Simulation summary

Q: What does B3LYP-D4/C-PCM with no outer waters give for the [Fe(C3H4N2)2(H2O)4]²⁺ complex in water (octahedral, quintet, ligand bound by 2 ring N, protonated at ring N ×2; ligand, in any protonation state: imidazole)?
A: The shortest bond length from Fe to the ligand's ring N is 2.117 Å, the longest bond length from Fe to the ligand's ring N is 2.129 Å, the shortest bond distance between iron and an aqua ligand is 2.199 Å and the max. iron–water bond length r(Fe–Ow) is 2.213 Å.